Calculations on tantala in Pmm2, #25 (uniaxial [001] strain of +0.5%) with r²SCAN yield a longest distance from Ta to its first shell of neighbours of 2.374 Å and a mean transverse strain of -0.183 %.